Within r²SCAN, LaYPd2 [P4/mmm] is found to have a cell parameter a of 3.550 Å and a cell length c of 7.284 Å.